NaCoF4 (space group Cmmm) | LDA+U | net moment 0.67 μB per atom
Fe₂Ni₂N (space group Cmmm) | DFT (PBE) | net moment 0.98 μB per atom
NiSnO3 (space group R3c) | hybrid DFT (HSE06) | net moment 0.00 μB per atom
MnS₂ (manganese disulfide) (space group Fd3̄m) | DFT-LDA | net moment 0.89 μB per atom
CsCl-type HfCo | DFT (PBE) (remark: not the ground state) | net moment 0.41 μB per atom
Sr₂GaMnO₅F (space group Pmmm), shear strain of +3% between the [100] and [001] directions | hybrid DFT (HSE06) (remark: not the ground state) | net moment 0.30 μB per atom
MnFeNi₆ (space group P4/mmm), +1.2% (001) biaxial strain | DFT (PBE) | net moment 1.24 μB per atom
LiFeF₄ (space group P2₁/c) | PBE+U | net moment 0.00 μB per atom